Calculated properties

Calculations on orthorhombic CsGdZnTe3 in Cmcm with r²SCAN+rVV10 yield a rms displacement along one axis at 298 K (Cs) of 0.160 Å, a rms displacement along one axis at 298 K (Gd) of 0.115 Å, a rms displacement along one axis at 298 K (Zn) of 0.134 Å and a rms displacement along one axis at 298 K (Te) of 0.117 Å.
With HSE06+SOC, we obtain for n-type conduction in orthorhombic RbSc3F10 in Pmma a Seebeck coefficient at 600 K (doping 1e+18 per cm³) of -768 μV/K, a Seebeck coefficient at 600 K (doping 1e+19 per cm³) of -569 μV/K, a Seebeck coefficient at 600 K (doping 1e+20 per cm³) of -373 μV/K and a Seebeck coefficient at 600 K (doping 1e+21 per cm³) of -188 μV/K.
Calculations on tetragonal BaYS2F in P4/mmm with r²SCAN+rVV10 and r²SCAN yield a strongest infrared line of 328 cm-1, a strongest infrared line's intensity of 788 km/mol, a total infrared intensity of 2514 km/mol and a highest polar longitudinal frequency of 518 cm-1.
Calculations on Ba3Zn6Si4TeO20 in C2/m with DFT (r2SCAN) yield a static permittivity of 11.7.